Simulation summary

Y2Hf2Ru3Ir (I4mm, No. 107); OFR2 (remark: doubtful: it includes the strain energy of another functional's geometry); energy of mixing from YHfIr2 and YHfRu2 in the P4/mmm structure: -32.31 meV/atom
YHfRuIr (I4/mmm); WC (remark: doubtful: it includes the strain energy of another functional's geometry); energy of mixing from YHfIr2 and YHfRu2 in the P4/mmm structure: -35.60 meV/atom